Calculated properties

crystal, space group, method, result
Ta2WSi6, C222, r²SCAN, ε_2^inter(3 eV) 23; ε_2^inter(5 eV) 22
tetragonal ordered LaGa1.5Al2.5, "P-4m2, No. 115", r²SCAN, ε_2^inter(3 eV) 21; ε_2^inter(5 eV) 7.2
tetragonal Sc2CoIr, "P4/mmm, No. 123", r²SCAN, ε_2^inter(3 eV) 15; ε_2^inter(5 eV) 14
YPd14Au, P4/mmm, r²SCAN, ε_2^inter(0.5 eV) 96; ε_2^inter(0.75 eV) 65; ε_2^inter(1 eV) 46; ε_2^inter(1.25 eV) 37; ε_2^inter(1.5 eV) 30; ε_2^inter(2 eV) 17
orthorhombic V3CrB4, "Pmm2, No. 25", r²SCAN, ε_2^inter(3 eV) 16; ε_2^inter(5 eV) 11
orthorhombic Mg2TiRh3, "Cmmm, No. 65", r²SCAN, ε_2^inter(0.5 eV) 63; ε_2^inter(0.75 eV) 44; ε_2^inter(1 eV) 32; ε_2^inter(1.25 eV) 27; ε_2^inter(1.5 eV) 23; ε_2^inter(2 eV) 17
TiMo2Sn, Ama2, r²SCAN, ε_2^inter(3 eV) 23; ε_2^inter(5 eV) 8.2
LaNb2Os2, I4/mmm, r²SCAN, ε_2^inter(3 eV) 19; ε_2^inter(5 eV) 15